Al(111)/wz-Al0.67Sc0.33N(0001)/Al(111) heterostructure under short-circuit conditions, 8 cation planes thick, ordered alloy with zigzag chains of the rarer cation, fcc Al strained to fit the film, abrupt single-domain model, with 2/3 N added for each outermost cation at its top interface, at the bottom electrode
functional: r2SCAN+rVV10
remark: this method missed its lab check; an electrode reconstructed; includes any change in the interface's bonding
change in the electron barrier on polarization switching (pointing away from the electrode minus toward it): -0.12 eV
change in the electron barrier on polarization switching (pointing away from the electrode minus toward it, scaled to a thick film): -0.11 eV
effective screening length: -0.005 Å

ferroelectric o-phase (Pca21) Hf0.5Zr0.5O2 (111) layer between two grounded Ru (0001) contacts, 6 cation planes thick, ordered alloy, hcp Ru strained to fit the film, abrupt single-domain model, polarization counted from cubic fluorite, with 1/2 O removed and 1/2 N added for each outermost cation at its top interface, at the top electrode
functional: LDA on r2SCAN+rVV10 geometries
remark: the same calculation in r2SCAN+rVV10 missed its lab check; includes any change in the interface's bonding
change in the electron barrier on polarization switching (pointing away from the electrode minus toward it): 0.04 eV

short-circuited metal-ferroelectric-metal capacitor of P4mm BaTiO3(001) with SrO-terminated SrRuO3(001) as the metal, 17 cation planes thick, ending in TiO2, cubic perovskite SrRuO3 strained to fit the film, abrupt single-domain model, with Zr in place of all the outermost cations at its top interface, at the top electrode
functional: PBEsol on r2SCAN+rVV10 geometries
remark: the same calculation in r2SCAN+rVV10 missed its lab check; a band edge is near the Fermi level in r2SCAN+rVV10, so carriers may spill into the film; includes any change in the interface's bonding
change in the electron barrier on polarization switching (pointing away from the electrode minus toward it): 0.24 eV

wurtzite-type Al0.67Sc0.33N(0001) capacitor with Ti-terminated TiN(111) electrodes at zero bias, 8 cation planes thick, ordered alloy with zigzag chains of the rarer cation, at +2% biaxial strain, rock-salt TiN strained to fit the film, abrupt single-domain model
functional: PBEsol with a finer k-mesh on r2SCAN+rVV10 geometries
remark: the same calculation in r2SCAN+rVV10 missed its lab check; a band edge may be pinned at the Fermi level; includes any change in the interface's bonding
change in the electron barrier on polarization switching (pointing away from the electrode minus toward it): -0.93 eV

tetragonal P4mm PbTiO3(001) ferroelectric capacitor with Pt(001) electrodes under short-circuit boundary conditions, 17 cation planes thick, ending in TiO2, fcc Pt strained to fit the film, abrupt single-domain model, with Hf in place of all the outermost cations at its top interface, at the bottom electrode
functional: PBEsol with a finer k-mesh on r2SCAN+rVV10 geometries
remark: the same calculation in r2SCAN+rVV10 missed its lab check; a band edge may be pinned at the Fermi level; includes any change in the interface's bonding
change in the electron barrier on polarization switching (pointing away from the electrode minus toward it): 0.55 eV

ferroelectric o-phase (Pca21) Hf0.5Zr0.5O2 (001) layer between two grounded W (110) contacts, 8 cation planes thick, ordered alloy, bcc W strained to fit the film, abrupt single-domain model, polarization counted from cubic fluorite, with Ta in place of all the outermost cations and 1/2 O added for each outermost cation at its top interface, at the bottom electrode
functional: RPBE on r2SCAN+rVV10 geometries
remark: the same calculation in r2SCAN+rVV10 missed its lab check; includes any change in the interface's bonding
change in the electron barrier on polarization switching (pointing away from the electrode minus toward it): -0.40 eV

short-circuited TiN(111)/Hf0.5Zr0.5O2(001)/TiN(111) capacitor with a polar Pca2_1 film and Ti-terminated electrodes, 8 cation planes thick, ordered alloy, rock-salt TiN strained to fit the film, abrupt single-domain model, polarization counted from cubic fluorite, with 1/2 O added for each outermost cation at its top interface, at the top electrode
functional: LDA on r2SCAN+rVV10 geometries
remark: the same calculation in r2SCAN+rVV10 missed its lab check; includes any change in the interface's bonding
change in the electron barrier on polarization switching (pointing away from the electrode minus toward it): 0.18 eV

ferroelectric o-phase (Pca21) Hf0.5Zr0.5O2 (001) layer between two grounded Mo (110) contacts, 8 cation planes thick, ordered alloy, bcc Mo strained to fit the film, abrupt single-domain model, polarization counted from cubic fluorite, with 1 O added for each outermost cation at its top interface, at the top electrode
functional: RPBE on r2SCAN+rVV10 geometries
remark: the same calculation in r2SCAN+rVV10 missed its lab check; includes any change in the interface's bonding
change in the electron barrier on polarization switching (pointing away from the electrode minus toward it): 0.32 eV